orthorhombic Pr2NiO4 (Cmce) | r2SCAN+U | density-of-states mass of conduction electrons: 1.2 m0 | 300 K effective density of conduction-band states N_C: 3.5e+19 cm⁻³ | E(next same-spin CB) − E(lowest CB): 0.35 eV | hole eff. mass: 1.1 m0 | density of states effective mass of holes: 2.5 m0 | N_V (300 K): 9.8e+19 cm⁻³
RbErP2O7 (P21/c) | r2SCAN | shear elastic modulus: 26.4 GPa | E-modulus: 64.2 GPa | Poisson ratio: 0.21 | calculated density: 4.05 g cm⁻³ | bulk modulus: 35.2 GPa | universal anisotropy factor A_U: 1.6
Hf3Ru4Sb (R-3m) | r2SCAN | number of electrons in occupied 5p states per Sb atom: 3.3 | centre of gravity of the occupied Sb 5p states with respect to the Fermi energy: -5.41 eV
nickeline (nickel monoarsenide) | r2SCAN | CIE L*: 83 | a* value: -2 | b* (CIELAB color): 18 | colour coordinate C* (CIELAB): 18